First-principles data

formula  symmetry  functional  remark  enthalpy of formation [eV atom⁻¹]
orthorhombic Pb3SiO8  #71  PBEsol+D3(BJ)  doubtful: it includes the strain energy of another functional's geometry  -1.2
tetragonal Rb2HgSiSe4  #121  BLYP  -  -0.9
L12 AgCu3  -  DFT (LDA)  -  0.1
tetragonal Pb2MgSnTe4  #99  vdW-DF3-opt2  -  -0.5
orthorhombic CaYCuSe3  #63  PET-OMat-S (machine-learned potential)  -  -1.5
tetragonal ordered AgIn0.5Ga0.5Te2  #121  DFT (LDA)  -  -0.1
rhombohedral Al2AuZn3  #166  hybrid DFT (HSE06)  doubtful: it includes the strain energy of another functional's geometry  0.0
tetragonal CaTaIr  #129  SOGGA11  -  -0.6
CaNi2AgZn2  P-3m1  DFT (LDA)  doubtful: it includes the strain energy of another functional's geometry  -0.1
orthorhombic NbRhCo2Ni2  #44  PET-OMat-S (machine-learned potential)  -  -0.2
tetragonal IrCuZnSn  #119  hybrid DFT (HSE06)  -  -0.2
trigonal CuAu2AgIn  #156  RPA@r2SCAN  doubtful: it includes the strain energy of another functional's geometry  0.0
trigonal Y2O2S  -  MACE-MPA-0 (machine-learned potential)  -  -3.3
monoclinic MnReIr10  #12  MACE-MPA-0 (machine-learned potential)  -  -0.1
tetragonal ordered Ba0.5Ca0.5RhGe  #99  vdW-DF2  doubtful: it includes the strain energy of another functional's geometry  -0.6
monoclinic InGa2NAs2  #8  DFT-PBEsol  -  -0.1
trigonal SbSBr  #156  r2SCAN+rVV10  -  -0.6
GaAlAsN  P3m1  DFT (r2SCAN)  -  -0.4
orthorhombic LaNi2BiC  #63  DFT (r2SCAN)  -  -0.3
monoclinic SrN3Br  #11  r2SCAN+D3(BJ)  -  -1.0
trigonal ordered Cd0.75Zn0.25S0.5Te0.5  #156  PET-MAD-S 1.6 (machine-learned potential)  -  -0.7
tetragonal SrMgZnN2  #107  DFT (r2SCAN)  -  -0.4
tetragonal CGe13  #119  DFT (LDA)  doubtful: it includes the strain energy of another functional's geometry  0.2
orthorhombic Sc2HfO  #65  SevenNet-0 (machine-learned potential)  -  -1.5